Simulation summary

Crystal & Symmetry & System & Theory & Remark & Result \\
\hline
Be2CdZnSe4 & R3m, #160 & - & PBEsol & - & heat of formation -0.63 eV per atom \\
MgGa2Se4 & P-42m, #111 & - & SOGGA & - & V/N 24.5 Å3/atom \\
Ba4GeP & P4/mmm, #123 & - & MS-PBEl & doubtful: it includes the strain energy of another functional's geometry & heat of formation -0.69 eV per atom \\
CeZn2GaAl & Imm2, #44 & - & rMS-RPBEl & - & magnetic moment per atom 0.16 μB/atom \\
211 MAX phase V2AlC & - & -2% uniaxial strain along [11-20] & PBEsol+DMFT & - & long-time d-shell moment in the paramagnet (maximum over sites) 0.161 Bohr magnetons; largest instantaneous d-shell magnetic moment 1.786 Bohr magnetons; quasiparticle mass enhancement 1.218 \\
RuIrO4 & Cmmm & - & mBEEF & - & mean density of states in a window of roughly ±0.2 eV centred on EF 0.441 states/eV per atom \\
Na2Cu2HfTe4 & C2/m & - & r²SCAN & without LO-TO splitting & maximum zone-center phonon frequency (no LO-TO splitting) 169 cm⁻¹ \\
LiSe2 & P21/c, #14 & - & WC & - & V/N 23.0 Å3/atom \\
TaRu3RhAl3 & Amm2 & - & r²SCAN & - & heat of formation -0.87 eV per atom \\
AuSnSb & F-43m, #216 & - & OFR2 & - & heat of formation 0.00 eV per atom \\
Na2HfSO6 & R-3 & - & HISS+SOC & - & calculated band gap 6.35 eV \\
Ti4IrRh & P4/mmm & - & HSE06 & - & elastic stiffness coefficient c33 278.8 GPa; elastic stiffness coefficient c44 120.0 GPa; νH 0.258; aggregate compressional wave velocity VP 6.189 km s⁻¹; transverse wave speed cT in a polycrystalline solid 3.533 km s⁻¹; Debye temperature from elastic constants 473.1 K \\
Li3CeBi2 & P-3m1, #164 & +1.5% biaxial strain in the (10-10) plane & HSE06 & - & magnetic moment per atom 0.17 μB/atom \\
Y3Ni2Au & P4/mmm, #123 & - & BEEF-vdW & - & heat of formation -0.55 eV per atom \\
Co2NiIn2 & R3m, #160 & - & r²SCAN & without LO-TO splitting & maximum zone-center phonon frequency (no LO-TO splitting) 217 cm⁻¹ \\
HgMg4Se4Te & Imm2, #44 & - & PBEsol & - & GH 13.78 GPa; VRH Young's modulus 37.53 GPa; νH 0.362; aggregate compressional wave velocity VP 3.807 km s⁻¹; transverse wave speed cT in a polycrystalline solid 1.770 km s⁻¹ \\